Computed values

Calculations on Hf on Ga's site next to Li on Ga's site in β-Ga2O3 (space group C2/m) (charge 0, spin 1/2, on the Ga site with 6 O at a mean 2.00 Å and the Ga site with 6 O at a mean 2.00 Å, about C1 symmetry, nucleus: O with 2 Ga at 1.90 to 2.06 Å and 1 Li at 2.13 Å, with the most spin) with HSE06 yield an oxygen-17 hyperfine interaction tensor eigenvalue closest to zero of 80.0 MHz, a ¹⁷O principal hyperfine coupling constant (middle by magnitude) of 82.8 MHz, a largest-magnitude principal value of the ¹⁷O hyperfine tensor of -315 MHz and a core-polarization contribution to the ¹⁷O isotropic hyperfine coupling constant of 112 MHz.
Calculations on the C<sub>Si</sub>-Vac<sub>Si</sub> complex in 4H-silicon carbide (Si(h) and Si(k) sites, total magnetization 2 μ_B (q = -2) and 1 μ_B (q = -3)) with HISS (remark: the spin is unsure; such barriers missed their lab check, and real ones can be far lower) yield an electron capture barrier E<sub>b</sub> (classical, CCD, initial charge state q = -2) of 0.01 eV and a Marcus barrier height for electron trapping at the defect with charge -2 of 0.01 eV.
With transition-state theory on r2SCAN+rVV10, we obtain for the reaction Si-H + NH3 → Si-NH2 + H2 of one molecule with one Si-H bond in amorphous silicon nitride with excess silicon and 13 at.% incorporated H (SiN:H, simulated as Si<sub>52</sub>N<sub>56</sub>H<sub>16</sub>) (at one 1.48 Å bond picked as typical, with the attacked Si bonded to H at 1.48, N at 1.75, N at 1.76 and Si at 2.25 Å, and the leaving H to 1 Si) (remark: not checked against measurements; the glass is a bond-switching model; no tunnelling or back reaction) a log10 prefactor (s⁻¹, incl. ZPE term, 900 °C) of 12.6.
With ωB97M-V//r2SCAN+rVV10, we obtain for the ligand transfer F* + AlCl(CH3)2 → Cl* + AlF(CH3)2, which hands Cl to a top Al atom (originally bonded to 5 F) on α-AlF<sub>3</sub>(01-12) at its fivefold-coordinated site (periodic surface cell, 1.92 nm² in area) (remark: r2SCAN+rVV10 missed its lab check on barriers; a lower path may exist; no saddle was found; the ligand ends on another atom) an activation barrier relative to the adsorbed state of 2.27 eV.
Calculations on an extra Zn atom in amorphous Ru50Zr50 (relaxed from the largest voids, mean over sites) with RPBE on r2SCAN geometries (remark: the same calculation in r2SCAN missed its lab check; a learned potential made the glass; single hops understate the barrier to diffusion) yield a min E<sub>m</sub> (single hop) of 0.77 eV.
With rev-vdW-DF2, we obtain for the band of the bend of OH bonded to two Hf (the 3rd highest in wavenumber of 4 such; 2 modes per cell) at the reacting site before the step O-H* + (O)2HfCl2* → (O)3HfCl* + HCl (earlier: HfCl4 binds at O-H and loses Cl as HCl, then the grafted group loses Cl as HCl to another O-H; one surface proton had also moved) on (001) facet of monoclinic HfO<sub>2</sub> hydroxylated to 7.6 bridging OH sites per nm² (computational cell 1.1 nm² in area) (remark: such values missed their lab check in r2SCAN+rVV10) an intensity-weighted centroid of the harmonic frequencies of 708 cm⁻¹.
Calculations on the Ca<sub>Ga</sub>-Ga<sub>i</sub> complex in wurtzite gallium(III) nitride (charge +2, atom: N with 3 Ga at 1.87 to 1.96 Å and 1 Ca at 2.09 Å, 2.1 Å from the defect) with PBEsol ΔSCF on r2SCAN geometries (remark: such values missed their lab check) yield a binding-energy shift of the N 1s photoemission peak from its position in the defect-free material of -0.18 eV.
With HSE06 ΔSCF on r2SCAN+rVV10 geometries, we obtain for a surface In atom (bonded to 5 O; 1.5 Å below the adsorbate-free surface's top heavy atom) beside the adsorbed product of the step O-H* + MgCp2 → O-Mg(C5H5)* + CpH on hydroxylated bixbyite In2O3(111), with 3.4 bridging OH per nm² (coverage 0.56 per nm²) (remark: its lab check passed, but had no case like this; the product may have lower forms) an In 3d5/2 chemical shift referenced to the substrate's own In 3d5/2 line of 0.56 eV.